compound; system; theory; remark; initial-state O 1s core-level shift (CLS) from the mean O binding energy in the defect-free film [eV]; O 1s binding energy shift in the initial-state approximation, relative to the same atom without the defect [eV]
amorphous InGaZnO4; "O atom (bonded to 3 In and 1 Ga; to 2 In and 1 Ga without the defect; 3.71 Å from the defect) at an O vacancy holding two H (charge 0; as one H on metal and a hydroxyl; the missing O was bonded to 3 In; nearest metals In at 2.0 Å, In at 2.1 Å, In at 2.3 Å, Zn at 3.0 Å and Zn at 3.2 Å)"; DFT (r2SCAN); "not checked against measurements; a learned potential made the glass; it may ionize in a larger cell; includes a lasting rearrangement of the glass; with the core hole its sign may differ"; 0.35; 0.34